Simulation summary

According to transition-state theory on r2SCAN+rVV10, the reaction Si-C + H2O → Si-OH + H-C of one molecule with one Si-C bond in a-SiCN:H (39 at.% H, Si₃₆N₂₂C₂₈H₅₄) (scissile bond 1.91 Å, one site picked for a low-lying TS, Si reaction center bound to 1 N and 3 C, departing C bound to 4 Si at 99°, 102° and 108° from the scissile bond) (remark: not checked against measurements; the glass is a bond-switching model; other bonds change too; the highest of 3 saddles; rough, as the saddle's unstable mode wasn't resolved; no tunnelling or back reaction) has a log10 of the prefactor in s⁻¹ (including the zero-point term, 900 °C) of 11.3.
At the transition-state theory on r2SCAN+rVV10 level, the reaction Si-CH3 + H2 → Si-H + CH4 of one molecule with one Si-CH3 bond in porous carbon-doped oxide (SiCOH) with a methyl-to-silicon ratio of 2:3 (Si₂₇C₁₈O₄₅H₅₄ supercell) (one typical bond, r = 1.84 Å, θ(Si–C–X) = 111°/111°/112°, nearest neighbors of attacked Si: 3 O and 1 C, of leaving C: 3 H and 1 Si) (remark: not checked against measurements; the glass is a bond-switching model; other bonds change too; no tunnelling or back reaction) shows a log10 of the prefactor in s⁻¹ (including the zero-point term, 900 °C) of 8.2.